{"formula": "ordered In₀.₅Ga₀.₅Br", "sg": "Pmma, orthorhombic", "xc": "DFT (r2SCAN)", "maximum eigenvalue of the hole effective-mass tensor [mₑ]": 4.35, "separation ΔE between the top valence band and the next lower band at the hole band edge [eV]": 1.01, "minimum energy separation to the next conduction band for states near the CBM [eV]": 0.77, "minimum energy spacing between the highest and second-highest valence bands near the band edge [eV]": 0.98, "splitting between the spin-up and spin-down conduction band minima [eV]": 0.00, "depth of the highest opposite-spin valence state below the valence band maximum [eV]": 0.00}